Computed values

MnP-type cobalt arsenide, (101) face, As termination above Co2As by r2SCAN → outer atoms move out from slab middle (As) -0.03 Å
IrTm3 (No. 62), (100) face, 2 Tm termination above Ir by r2SCAN → outer atoms move out from slab middle (Tm) -0.32 Å
L10 iron palladium, (101) face, FePd termination above FePd by r2SCAN → outer atoms move out from slab middle (Pd) 0.01 Å, outer atoms move out from slab middle (Fe) -0.12 Å
Pb3Na (No. 221), (110) face, a half layer of Pb termination above NaPb by r2SCAN → outer atoms move out from slab middle (Pb) -0.16 Å
SrZnCrP2O8 (No. 2), (-111) face, Zn (out of ZnO) termination above O (out of ZnO) and O by r2SCAN+U → outer atoms move out from slab middle (Zn) -0.51 Å
LaBa4O5 (No. 79), (130) face, O termination above Ba4LaO3 by r2SCAN → outer atoms move out from slab middle (O) -0.39 Å
A15 niobium-germanium (No. 223), (100) face, a half layer of Nb termination above Nb2Ge by r2SCAN → outer atoms move out from slab middle (Nb) -0.10 Å
Sn2Au (No. 61), (001) face, Sn termination above Au by r2SCAN → outer atoms move out from slab middle (Sn) -0.28 Å
Ni5Ce2B4 (No. 12), (110) face, B termination above Ni by r2SCAN → outer atoms move out from slab middle (B) -0.50 Å
Er3SmS6 (No. 11), (001) face, S termination above Er by r2SCAN → outer atoms move out from slab middle (S) 0.12 Å
LaFe2Si2 (I4/mmm), (101) surface, ending in half a plane of La over Fe by r2SCAN → outer atoms move out from slab middle (La) -0.22 Å
ordered Ba2Ge0.5Si0.5S4 (No. 26), (010) face, Ba termination above 2 S by r2SCAN+rVV10 → outer atoms move out from slab middle (Ba) -0.17 Å
Nb2CS MAX phase, (0001) face, a half layer of S termination above Nb by r2SCAN → outer atoms move out from slab middle (S) -0.13 Å
ZrS3 (zirconium trisulfide) (No. 63), (010) face, 2 S termination above Zr by r2SCAN+rVV10 → outer atoms move out from slab middle (S) 0.01 Å
SrFe3O13P3 (No. 11), (100) face, O termination above 2 O by r2SCAN+U → outer atoms move out from slab middle (O) -0.01 Å
AgInO5S (No. 15), (110) face, O termination above AgOS by r2SCAN → outer atoms move out from slab middle (O) -0.25 Å
AlMnSm3S7 (No. 173), (11-20) face, Sm termination above SmS2 by r2SCAN → outer atoms move out from slab middle (Sm) -0.44 Å
CuBaN (No. 15), (100) face, a half layer of Cu termination above Ba by r2SCAN → outer atoms move out from slab middle (Cu) 0.03 Å
Al6B5O15F3 (No. 176), (0001) face, BO3 termination above 3 Al by r2SCAN → outer atoms move out from slab middle (O) 0.70 Å, outer atoms move out from slab middle (B) 0.70 Å
A15 PtMo3, (110) face, a half layer of Pt termination above Mo by r2SCAN → outer atoms move out from slab middle (Pt) -0.28 Å
AlMg2AgS4 (No. 121), (101) face, a half layer of Ag termination above S by r2SCAN → outer atoms move out from slab middle (Ag) -0.90 Å
La5Ge3 (P63/mcm), (10-11) surface, ending in La over Ge by r2SCAN → outer atoms move out from slab middle (La) -0.30 Å
ZnNi(CN)4 (zinc tetracyanonickelate) (No. 132), (111) face, a half layer of Ni termination above ZnCN by r2SCAN → outer atoms move out from slab middle (Ni) -0.64 Å
BaAu2GeS4 (C2221), (011) surface, ending in AuS over 3 S by r2SCAN → outer atoms move out from slab middle (S) -0.02 Å, outer atoms move out from slab middle (Au) -0.03 Å